Task: estimate the PBEsol result for MnFe3Co2Ni4 (Pmm2) (remark: doubtful).
Answer: Hill-averaged Poisson ratio 0.268, polycrystalline longitudinal elastic wave velocity vl 6.319 km s⁻¹, transverse sound velocity vt of the polycrystalline aggregate 3.559 km s⁻¹ and Debye characteristic temperature from elastic data 537.0 K

Q: What does vdW-DF2 give for the Ta_Nb defect in Mo4Nb3 (R-3) (dopant: Ta, 16.7%)?
A: The electronic DOS in a window of about ±0.4 eV centered on the Fermi energy is 0.632 states/eV per atom.

Task: estimate the LAK result for the (11-20) surface of LiGeBiTe3 (P3m1) (8.5 Å film).
Answer: electron affinity χ 3.6 eV

Task: estimate the r2SCAN result for the (1 1 0) facet of Zn5ScMg4 (P4/mmm) (slab thickness = 6.9 Å) (remark: doubtful: the cells may differ in a second way, such as a distortion that only some of them made, so their differences needn't come from the stated change).
Answer: surface energy σ 0.9 J/m^2

Task: estimate the PBEsol result for Fe2NiZnN (P4/mmm).
Answer: stiffness matrix element C13 121.5 GPa, stiffness matrix element C33 363.2 GPa, stiffness matrix element C44 84.06 GPa, highest spin magnetic moment among all atomic sites 1.698 μ_B and Hill-averaged Poisson ratio 0.288

Task: estimate the r2SCAN+SOC result for the Al_In defect (8-fold site) in In3Ir (P42/mnm) (substituted fraction x = 1/24).
Answer: electronic DOS in a window of about ±0.4 eV centered on the Fermi energy 0.278 states/eV per atom

Task: estimate the PBEsol result for the V_As^× defect (site 4 of 7) in Al6BAs7 (R3m) (56-atom host supercell).
Answer: highest spin magnetic moment among all atomic sites 0.082 μ_B

Q: What does HSE06 give for the (100) surface of Mg2LaSnGe (I4mm) (13.2 Å film) (remark: doubtful: it includes the strain energy of another functional's geometry)?
A: The surface energy σ is 1.1 J/m^2.

Q: What does vdW-DF give for the S_Sn^× defect (site 2 of 4) in Sn4S3Se2Te3 (P3m1) (pure-element reservoirs, 36-atom supercell) (remark: doubtful: it includes the strain energy of another functional's geometry)?
A: The formation energy is 1.0 eV.

Task: estimate the WC result for the (1 1 0) facet of CsCl-type AgLa (slab thickness = 10.6 Å) (remark: doubtful: it includes the strain energy of another functional's geometry).
Answer: surface energy σ 0.8 J/m^2

Q: What does AM05 give for SrAgCuGe2 (I-4m2)?
A: The electronic DOS in a window of about ±0.4 eV centered on the Fermi energy is 0.336 states/eV per atom.

Task: estimate the r2SCAN+SOC result for V2WNb3C6 (Pm).
Answer: electronic DOS in a window of about ±0.4 eV centered on the Fermi energy 0.430 states/eV per atom

Q: What does HSE12s give for the (110) surface of Ta3NbC (C2/m) (12.5 Å film)?
A: The calculated E_gap is 0.0 eV.

Task: estimate the PBEsol result for MgZn3Ag2F10 (Cm).
Answer: bulk modulus B0 74 GPa

Task: estimate the r2SCAN result for the (11-20) facet of KAsF6 (R-3m) (slab thickness = 11.2 Å).
Answer: electron affinity χ 3.5 eV

Q: What does r2SCAN give for the (11-20) facet of BiHgAs (P3m1) (slab thickness = 6.1 Å)?
A: The surface energy σ is 0.3 J/m^2.